Simulation summary

## non-crystalline Si3N4 with 4.3 surface NH2 and 4.3 surface NH per square nanometer, reaction N-H* + Ru(tmm)(CO)3 → N-Ru(CO)3(tmm·H)* (Ru(tmm)(CO)3 = tricarbonyl(trimethylenemethane)ruthenium) at a full inhibitor layer of 2,2,6,6-tetramethyl-3,5-heptanedione (enol) (bound by Hthd + NH2* → C11H19O2* + NH3; 1.7 per nm²), cell footprint 1.16 nm², gas pressure set to 10 Pa
transition-state theory on optB88-vdW//r²SCAN+rVV10 results
remark: not checked against measurements; from a constrained structure, not a true saddle; its edge-sharing tetrahedra may be unusually reactive; one patch of a glass that a learned potential made; the slab has a lower form; with estimated vibrations
log10 of the rate constant of the reaction from the adsorbed state in s⁻¹ (250 °C): -28.8

## OH-terminated amorphous SiO2 (4.1 OH nm⁻²), reaction O-H* + Ti(NMe2)4 → O-Ti(NMe2)3* + HNMe2 (Ti(NMe2)4 = tetrakis(dimethylamido)titanium), cell footprint 1.45 nm², gas pressure set to 10 Pa
transition-state theory on ωB97M-V//r²SCAN+rVV10 results
remark: r2SCAN+rVV10 missed its lab check on sticking probabilities; a higher saddle may lie on the way; an unconfirmed saddle; one patch of a glass that a learned potential made; the saddle may be that of another motion; the slab has a lower form; with estimated vibrations
log10 of the rate constant of the reaction from the adsorbed state in s⁻¹ (250 °C): 10.8
log10 of the reverse rate constant in s⁻¹ (250 °C): 9.7
log10 of the reaction probability per collision (250 °C): 0.0

## OH-terminated amorphous Al2O3 (7.2 OH nm⁻²), reaction MoCl5 → MoCl4* + Cl* at a full inhibitor layer of hexanethiol (bound by HexSH + OH* → C6H13S* + H2O; 4.5 per nm²), cell footprint 1.11 nm², gas pressure set to 10 Pa
transition-state theory on optB88-vdW//r²SCAN+rVV10 results
remark: not checked against measurements; a higher saddle may lie on the way; a surface atom is drawn up, over an unknown barrier; an unconfirmed saddle; one patch of a glass that a learned potential made; the slab has a lower form; with estimated vibrations
log10 of the rate constant of the reaction from the adsorbed state in s⁻¹ (400 °C): -3.2

## amorphous HfO2 with 6.7 OH per nm², reaction O-H* + MoCl5 → O-MoCl4* + HCl at a full inhibitor layer of butanethiol (bound by BuSH + OH* → C4H9S* + H2O; 3.3 per nm²), 1.19 nm² cell, gas at 10 Pa
transition-state theory on optB88-vdW//r²SCAN+rVV10 results
remark: not checked against measurements; from a constrained structure, not a true saddle; one patch of a glass that a learned potential made; the products lie above the transition state; with estimated vibrations
log10 of the rate constant of the reaction from the adsorbed state in s⁻¹ (400 °C): 1.1

## bare Ru(0001), reaction [C4H9S]* + Ru(tmm)(CO)3 → [C4H9S]Ru(tmm)(CO)2* + CO (Ru(tmm)(CO)3 = tricarbonyl(trimethylenemethane)ruthenium) at a full inhibitor layer of butanethiol (bound by BuSH → C4H9S* + ½ H2; 5.7 per nm²), 1.57 nm² cell, gas at 10 Pa
transition-state theory on rev-vdW-DF2//r²SCAN+rVV10 results
remark: not checked against measurements; from a constrained structure, not a true saddle; with estimated vibrations
log10 of the rate constant of the reaction from the adsorbed state in s⁻¹ (250 °C): -52.6